DFT results

We ran MACE-MPA-0 (machine-learned potential) on CdPtSn2O6 (space group Cmmm) (-1.5% uniaxial strain along [001]) (remark: without LO-TO splitting) and found that its highest Γ-point phonon frequency is 629 1/cm.
When Ga3Al2As4Sb (space group #160) is calculated with GGA-PBEsol (remark: without LO-TO splitting), the highest Γ-point phonon frequency is 367 1/cm.
We ran r2SCAN+D3(BJ) on HfV2S4Se2 (space group #164) (remark: without LO-TO splitting) and found that its highest Γ-point phonon frequency is 358 1/cm.
We ran r²SCAN on SrAuIn2Ge (space group #107) (+1% uniaxial strain parallel to [110]) (remark: without LO-TO splitting) and found that its highest Γ-point phonon frequency is 198 1/cm.
When SNF (space group #114) (under 1 GPa pressure) is calculated with rVV10 (remark: without LO-TO splitting), the highest Γ-point phonon frequency is 1096 1/cm.
We ran r2SCAN+rVV10 on GeAs2Te4 (space group #166) (-3.6% [1-100] uniaxial strain, lateral dimensions fixed) (remark: without LO-TO splitting) and found that its highest Γ-point phonon frequency is 208 1/cm.
We ran r²SCAN on Hf2Si (space group #140) ((001) biaxial strain, ε = +1.2%) (remark: without LO-TO splitting) and found that its highest Γ-point phonon frequency is 343 1/cm.
We ran rVV10 on VPb2I6 (space group #12) (remark: without LO-TO splitting) and found that its highest Γ-point phonon frequency is 178 1/cm.